[ωB97M-V//ωB97X-D3(BJ)] gas-phase dissociation Rh(thd)(CO)2 → Rh(CO)2 + thd, thd: 2,2,6,6-tetramethyl-3,5-heptanedionato (remark: not checked against measurements): BDE(0 K) = 4.21 eV
[r2SCAN-D4//ωB97X-D3(BJ)] CdI + I channel of gas-phase CdI2 dissociation (remark: not checked against measurements): BDE(0 K) = 2.84 eV
[PBE0-D3(BJ)//ωB97X-D3(BJ)] the gas-phase dissociation MgCl → Mg + Cl (remark: not checked against measurements): BDE(0 K) = 3.30 eV
[r2SCAN-D4//ωB97X-D3(BJ)] gas-phase dissociation MgH(iPr) → Mg(iPr) + H (remark: not checked against measurements): BDE(0 K) = 2.74 eV
[PBE0-D3(BJ)//ωB97X-D3(BJ)] BBr2 + Cl channel of gas-phase BClBr2 dissociation (remark: not checked against measurements): BDE(0 K) = 4.97 eV
[B2GP-PLYP-D3(BJ)//ωB97X-D3(BJ)] Ni(C2H4)(CO)3 → Ni(CO)3 + C2H4 (gas phase) (remark: not checked against measurements): BDE(0 K) = 1.11 eV
[r2SCAN-D4//ωB97X-D3(BJ)] the gas-phase dissociation Ru(PF3)2 → Ru(PF3) + PF3 (remark: not checked against measurements; a ground state's spin is unsure): BDE(0 K) = 1.87 eV
[r2SCAN-D4//ωB97X-D3(BJ)] the gas-phase dissociation SnMe(OH)2 → Sn(OH)2 + CH3 (remark: not checked against measurements): BDE(0 K) = 0.74 eV
[ωB97M-V//ωB97X-D3(BJ)] gas-phase dissociation LaHEt2 → LaEt2 + H (remark: not checked against measurements): BDE(0 K) = 3.11 eV
[B2GP-PLYP-D3(BJ)//ωB97X-D3(BJ)] gas-phase dissociation Zn(CH2Ph)Cl → Zn(CH2Ph) + Cl (remark: not checked against measurements): BDE(0 K) = 4.50 eV
[B2GP-PLYP-D3(BJ)//ωB97X-D3(BJ)] Ta(OH) + Cl channel of gas-phase TaCl(OH) dissociation (remark: not checked against measurements; a ground state's spin is unsure; spin-contaminated): BDE(0 K) = 5.25 eV
[r2SCAN-D4//ωB97X-D3(BJ)] gas-phase dissociation Ta(O)H(OiPr)2 → Ta(O)H(OiPr) + OiPr (remark: not checked against measurements): BDE(0 K) = 5.30 eV
[B2GP-PLYP-D3(BJ)//ωB97X-D3(BJ)] the gas-phase dissociation Sn(CH2tBu)Cl3 → Sn(CH2tBu)Cl2 + Cl (remark: not checked against measurements): BDE(0 K) = 3.70 eV
[B2GP-PLYP-D3(BJ)//ωB97X-D3(BJ)] CF3CH + H channel of gas-phase CF3CH2 dissociation, parent molecule: 2,2,2-trifluoroethyl radical (remark: not checked against measurements): BDE(0 K) = 4.75 eV
[r2SCAN-D4//ωB97X-D3(BJ)] the gas-phase dissociation FeCpCl → FeCl + Cp (remark: not checked against measurements; a ground state's spin is unsure): BDE(0 K) = 3.80 eV
[PBE0-D3(BJ)//ωB97X-D3(BJ)] gas-phase dissociation ZnEt2(NCMe) → ZnEt2 + MeCN, NCMe: acetonitrile (remark: not checked against measurements): BDE(0 K) = 0.21 eV
[ωB97M-V//ωB97X-D3(BJ)] MoF3Cl + F channel of gas-phase MoF4Cl dissociation (remark: not checked against measurements): BDE(0 K) = 3.79 eV
[r2SCAN-D4//ωB97X-D3(BJ)] the gas-phase dissociation HfBr(NMe2)2 → HfBr(NMe2) + NMe2 (remark: not checked against measurements; the spin-orbit correction may lower a closed shell slightly too much): BDE(0 K) = 3.97 eV
[ωB97M-V//ωB97X-D3(BJ)] the gas-phase dissociation CH2CN → CH2C + N, parent molecule: cyanomethyl radical (remark: not checked against measurements): BDE(0 K) = 6.38 eV
[B2GP-PLYP-D3(BJ)//ωB97X-D3(BJ)] SnFI + F channel of gas-phase SnF2I dissociation (remark: not checked against measurements): BDE(0 K) = 2.87 eV
[r2SCAN-D4//ωB97X-D3(BJ)] gas-phase dissociation ZrCp(OH) → ZrCp + OH (remark: not checked against measurements; a ground state's spin is unsure): BDE(0 K) = 5.51 eV
[CCSD(T)//ωB97X-D3(BJ)] H3PO4 → PO(OH)2 + OH (gas phase), parent molecule: phosphoric acid (remark: not checked against measurements): BDE(0 K) = 5.21 eV
[CCSD(T)//ωB97X-D3(BJ)] the gas-phase dissociation MoO(OH) → Mo(OH) + O (remark: not checked against measurements; some of this molecule's thresholds have a large triples correction): BDE(0 K) = 6.78 eV
[CCSD(T)//ωB97X-D3(BJ)] RhOCl + Cl channel of gas-phase RhOCl2 dissociation (remark: not checked against measurements; some of this molecule's thresholds have a large triples correction): BDE(0 K) = 2.88 eV
[CCSD(T)//ωB97X-D3(BJ)] gas-phase dissociation GeCl2(NCMe) → GeCl2 + MeCN, NCMe: acetonitrile (remark: not checked against measurements): BDE(0 K) = 0.45 eV
[PBE0-D3(BJ)//ωB97X-D3(BJ)] gas-phase dissociation TaO(OMe)3 → Ta(OMe)3 + O (remark: not checked against measurements): BDE(0 K) = 7.83 eV
[ωB97M-V//ωB97X-D3(BJ)] gas-phase dissociation IrCp(PMe3) → IrCp + PMe3 (remark: not checked against measurements): BDE(0 K) = 2.85 eV
[CCSD(T)//ωB97X-D3(BJ)] the gas-phase dissociation CH2FCl → CHFCl + H (remark: not checked against measurements): BDE(0 K) = 4.20 eV
[CCSD(T)//ωB97X-D3(BJ)] BF + Br channel of gas-phase BFBr dissociation (remark: not checked against measurements): BDE(0 K) = 1.92 eV
[ωB97M-V//ωB97X-D3(BJ)] gas-phase dissociation GaMe2(SiMe3) → GaMe2 + SiMe3 (remark: not checked against measurements): BDE(0 K) = 2.97 eV
[PBE0-D3(BJ)//ωB97X-D3(BJ)] the gas-phase dissociation FSO3H → SO2(OH) + F, parent molecule: fluorosulfonic acid (remark: not checked against measurements): BDE(0 K) = 4.41 eV
[B2GP-PLYP-D3(BJ)//ωB97X-D3(BJ)] gas-phase dissociation Zr(MeCp) → Zr + MeCp (remark: not checked against measurements; a ground state's spin is unsure; an electronic state is unsure; an atom's spin-orbit lowering may be too small): BDE(0 K) = 3.90 eV